Simulation summary

We ran r2SCAN (VASP) on substitutional As on the Ge site at the I3 (T2) (0001) stacking fault in hexagonal germanium [P6_3/mmc] (charge +1) and found that its net atomic charge of As from Bader analysis, site nearest the fault plane is -0.4 e, its minimum As–Ge separation for the site nearest the fault plane is 2.499 Å, its As off-site displacement (site nearest the fault plane) is 0.00 Å, its Bader charge of As far from the fault is -0.4 e, its distance from As to its nearest Ge neighbor in the bulk-like region far from the fault is 2.498 Å and its off-center displacement of As far from the fault is 0.00 Å.
We ran transition-state theory on rev-vdW-DF2//r2SCAN+rVV10 on Mo(CO)6 adsorbed on Si(100)-(2×1):Cl with one Cl per dimer atom (1.18 nm² cell, gas at 10 Pa) (remark: not checked against measurements) and found that its log10 θ_eq of the intact molecule at 250 °C, neglecting reactions is -10.7.
When the gas-phase reaction Rh(MeCp)(C2H4)2 → Rh(MeCp)(C2H4) + C2H4 is calculated with PBE0-D3(BJ), the min. d(Rh-C) to the dissociating ligand, reactant structure is 2.106 Å, the d_max(Rh-C) to the leaving ligand in the reactant is 2.110 Å, the Σ(Wiberg-Mayer bond orders) to the leaving ligand is 1.06, the Σq_Bader over the atoms of the leaving ligand, reactant state is -0.15 e and the vertical bond dissociation energy, electronic energy only is 257 kJ mol⁻¹.
We ran LAK on r2SCAN geometries on an In atom (bonded to 5 O; 3.85 Å from the defect) at interstitial H (charge -1; as H on metal; nearest metals Zn at 1.7 Å, In at 1.9 Å, In at 2.8 Å, Zn at 3.0 Å and Zn at 3.2 Å) in amorphous In-Ga-Zn oxide (In:Ga:Zn = 3:1:2) (remark: such values missed their lab check, which had only other elements; a learned potential made the glass; usually not the lowest form at this charge; includes a lasting rearrangement of the glass) and found that its ¹¹⁵In quadrupolar coupling constant C_Q is 134 MHz.